Sc₃BiSeS₅ (P2₁/m) / GGA-PBEsol / E_mix (ref. Sc₃BiS₆ and Sc₃BiSe₆, both P21/m): -1.478 meV atom⁻¹
Sc₃BiSe₄S₂ (P2₁/m) / r2SCANh (remark: doubtful: it includes the strain energy of another functional's geometry) / E_mix (ref. Sc₃BiS₆ and Sc₃BiSe₆, both P21/m): 9.267 meV atom⁻¹
Sc6Bi2Se11S (Pm) / r²SCAN / E_mix (ref. Sc₃BiS₆ and Sc₃BiSe₆, both P21/m): -2.788 meV atom⁻¹